DFT results

InCoSc2 [P4/mmm], (110) surface, 6.7 Å film
functional: PBEsol
mean density of states in a window of roughly ±0.2 eV centred on EF: 1.128 states/eV per atom
maximum site-projected spin moment: 0.000 μ_B

InGa6Sb7 [P1], neutral In-on-Ga antisite (site 1 of 6), 28-atom cell
functional: r²SCAN
average outward relaxation of the first-neighbor shell around the defect: 0.133 Å
maximum host-atom displacement: 0.143 Å

layered perovskite strontium pyroniobate [Cmc21]
functional: r²SCAN
remark: doubtful
hole conductivity effective mass (directional harmonic mean): 1.986 m0

Ru3WGe4 [R3], neutral Ge on the W site, 32-atom cell, from the pure elements
functional: OFR2
remark: doubtful: it includes the strain energy of another functional's geometry
formation energy E_f: 1.24 eV

Cd8SeTe7 [P3m1], As substituting for Se, 1 in 4
functional: r2SCAN+D4
remark: doubtful: it includes the strain energy of another functional's geometry
substitution energy: 2.07 eV

Ge2Si7C [Imm2], B substituting for C, 1 in 5
functional: HSE06
theoretical widest band gap in the vicinity of the Fermi level: 0.402 eV
theoretical gap between the highest occupied and lowest unoccupied levels: 0.000 eV

PtTeCl2 [P-1], sheet, 1 layer
functional: rev-vdW-DF2
IP: 6.96 eV

CuSbS [Pnma], (010) surface, 4.0 Å film
functional: r²SCAN
E_surf: 0.37 J/m^2

Pd2La2SiAs [P-6m2], (11-20) surface, 4.3 Å film
functional: r²SCAN
WF: 3.64 eV

Ga2Co3Mn [Cmmm], (010) surface, 5.9 Å film
functional: PBEsol
WF: 4.84 eV

NiDySb2 [P4/nmm]
functional: PBEsol
a: 4.300 Å
cell length c: 9.243 Å
theoretical density: 9.031 g/cm3
mean nearest-neighbour distance: 2.795 Å
shortest interatomic distance: 2.532 Å

Al7As6Sb [R3m], neutral As self-interstitial, 42-atom cell
functional: MS1
net μ_spin per cell: 0.997 μ_B
maximum site-projected spin moment: 0.283 μ_B

Al3ZnLi2Ni3Sc3 [Imm2]
functional: PET-OMat-S (machine-learned potential)
VRH shear modulus G: 43.85 GPa
E_VRH: 113.7 GPa
highest zone-center phonon frequency of the computed cell: 427.8 cm⁻¹
formation energy referenced to the F-43m phases of ScNiZnAl and ScNiLiAl: -10.26 meV/atom
Poisson's ratio (Hill): 0.297
longitudinal wave speed cL in a polycrystal: 5.868 km s⁻¹

Mg2AgGaSe4 [I-42m]
functional: r²SCAN
volume per atom: 25.5 Å³/atom

Ni4Ta3 [I4/mmm], (100) surface, 6.3 Å film
functional: PBEsol
WF: 4.24 eV

β-zirconium(IV) molybdate
functional: HSE06
theoretical energy gap: 4.40 eV

Ca7MgC16 [Fmmm]
functional: HSE06
theoretical density: 2.053 g/cm3
mean nearest-neighbour distance: 1.652 Å
a: 10.60 Å
b: 12.11 Å
cell length c: 12.53 Å
average distance d_avg from Mg to the 2 nearest atoms: 2.187 Å

SnCr2Te4 [I41/amd]
functional: PBEsol
maximum site-projected spin moment: 3.145 μ_B

TaAgSrS4 [P21/m], (100) surface, 11.8 Å film
functional: HISS+SOC
CBM depth below vacuum: 3.78 eV

Ag2GeTe3 [Cmc21], (110) surface, 19.8 Å film
functional: PBEsol
IP: 4.82 eV

CuB2C8N8 (copper(II) tetracyanidoborate) [C2/m], sheet, 1 layer
functional: HSE06+D3
net spin moment: 0.05 μB per atom

NiWO4 (nickel tungsten oxide) [P2/c], Hf substituting for W, 1 in 4
functional: r²SCAN
remark: not the ground state
net μ_spin per cell: 6 μ_B
maximum site-projected spin moment: 1.518 μ_B

VMo [Fd-3m], (110) surface, 17.2 Å film
functional: HSE12s
mean density of states in a window of roughly ±0.2 eV centred on EF: 0.763 states/eV per atom

Nb4Ta3Zr [P4/mmm], neutral Zr-site vacancy, 32-atom cell
functional: rev-vdW-DF2
mean density of states in a window of roughly ±0.4 eV centred on EF: 1.275 states/eV per atom

Ca2SnTe3 [C2/m], Ag substituting for Sn, 1 in 5
functional: HSE06
theoretical widest band gap in the vicinity of the Fermi level: 1.876 eV
theoretical gap between the highest occupied and lowest unoccupied levels: 0.000 eV

Hf2TiS3Se3 [R3]
functional: CAM-B3LYP
theoretical energy gap: 3.56 eV

Nb3Ti [Fm-3m]
functional: PBEsol
K0: 163 GPa

Zn2Au2Ni [C2/m], (001) surface, 5.3 Å film
functional: SevenNet-l3i5 (machine-learned potential)
E_surf: 0.73 J/m^2

orthorhombic lanthanum gallium oxide [Pnma], Ti substituting for La, 1 in 8
functional: PET-OMat-S (machine-learned potential)
substitution energy: 3.42 eV

Nb3TaY2Ge4 [C222]
functional: r²SCAN
volume per atom: 19.5 Å³/atom

Au2Pt [P-3m1], neutral Pt-site vacancy, 27-atom cell, Pt-rich
functional: PBEsol
formation energy E_f: 1.37 eV

Au2GdSi2 [I4/mmm], (100) surface, 4.2 Å film
functional: PBEsol+SOC
net spin moment: 1.40 μB per atom